First-principles data

PBE0 run on trigonal AlGaInN3 (space group No. 156) finished: calculated lowest direct bandgap = 2.638 eV
HSE06@PBE run on monoclinic Rb2GeS3 (space group No. 12), +3% biaxial strain in the (001) plane finished: calculated lowest direct bandgap = 3.444 eV
HSE06@PBE run on trigonal Sn3S2Se4 (space group No. 156), +1.5% uniaxial strain along [1-100], other dimensions held finished: calculated lowest direct bandgap = 1.657 eV
HSE06 run on monoclinic AlIn3Sc2N6 (space group No. 6), +1% uniaxial strain along [100] finished: calculated lowest direct bandgap = 2.840 eV